DFT results

zinc-blende ZnSe (F-43m), C on Zn's site, neutral, 1e20 defects/cm³ | r2SCAN + T-matrix and Boltzmann transport (remark: this method missed its lab check) | lattice thermal conductivity at 200 K: 13.6 W/(m K) | lattice thermal conductivity at 400 K: 8.02 W/(m K) | lattice thermal conductivity at 600 K: 5.59 W/(m K)
product complex of the gas-phase ligand exchange Pt(MeCp)(CH3)3 + TiCl4 → Pt(MeCp)(CH3)2Cl + Ti(CH3)Cl3, calculated as a singlet | ωB97M-V//ωB97X-D3(BJ) (remark: not checked against measurements) | enthalpy at 298 K relative to the separated reactants: 24.5 kJ/mol
Mn-substituted β-Ga2O3 (C2/m, Mn on Ga sites, Mn/(Mn+Ga) = 4.17 at.%, 1.6×10²¹ cm⁻³), ordered neutral dopants, site CN = 6 (O neighbors), undoped-host lattice (r2SCAN), site sym. m, w/o SOC | DFT (r2SCAN) (remark: not checked against measurements; another form is close in energy, and other methods may prefer it) | theoretical mean energy of the second-lowest majority-spin Mn d level in the gap (above the valence band edge): 2.69 eV | theoretical bottom of the second-lowest majority-spin Mn d level in the gap (above the valence band edge): 2.61 eV | theoretical top of the second-lowest majority-spin Mn d level in the gap (above the valence band edge): 2.75 eV | filling of the second-lowest majority-spin Mn d level in the gap: 0.0 % | share on Mn of the second-lowest majority-spin Mn d level in the gap: 65 %
the aqueous cleavage of the Ge-O bond of Ge(OH)3-OSiH3 (a cluster model of SiGe's oxide) by OH⁻, 4 further explicit waters, etchant at 1 mol/L, associative path | ωB97M-V/C-PCM//B3LYP-D4 (remark: this method missed its lab check) | Gibbs energy barrier at 25 °C (largest rise from the reactants or any minimum reached first): 28.1 kJ/mol | log10 of the Eyring rate per bond in s⁻¹ (25 °C, 1 mol/L of etchant): 7.9